Simulation summary

GaAl2BN4 in Pm; r²SCAN; computed band gap: 3.3 eV